Simulation summary

compound, symmetry, case, functional, remark, energy relative to the Imm2 ordering [meV per atom]
Ga2AlN3, #8, -, MACE-MPA-0 (machine-learned potential), -, 2.176
SnSi2Ge3, #8, "chemically ordered, Cm", GGA-PBEsol, doubtful: it includes the strain energy of another functional's geometry, 15.35